Computed values

Calculations on the neutral Te self-interstitial in Ge2STe (space group #9) (32-atom host supercell) with hybrid DFT (HSE06) yield a calculated largest gap near EF of 0.380 eV and a calculated HOMO-LUMO energy gap ΔEHL of 0.380 eV.
With DFT-LDA, we obtain for a neutral Rh-on-Pd antisite in RhPd3 (space group Pm-3m) (32-atom cell) a DOS within ~0.4 eV of EF of 1.699 states/eV per atom.